Computed values

| Crystal | System | Method | Remark | Initial-state contribution to the O 1s binding energy shift from the average over O atoms in the defect-free film [eV] | ΔEB(O 1s, initial state) with respect to the same site in the defect-free cell [eV] |
|---|---|---|---|---|---|
| amorphous oxide of In and Ga in the atomic ratio 2:1 | O atom (bonded to 2 In and 1 Ga; 3.29 Å from the defect) at an O vacancy (charge 0; the missing O was bonded to 3 In; nearest metals In at 1.7 Å, In at 2.0 Å, In at 2.2 Å, In at 3.2 Å and In at 3.3 Å) | r2SCAN | not checked against measurements; a learned potential made the glass; with the core hole its sign may differ | -0.23 | -0.25 |